crystal  case  method  remark  B 2p AO contribution to the excess-electron MO (fragmented anion) [%]  r_rms of the excess-electron orbital (fragmented anion) [Å]
gaseous BH3(thf)  name: trihydrido(tetrahydrofuran)boron  ωB97M-V//ωB97X-D3(BJ)  the ion is at best metastable  98  2.3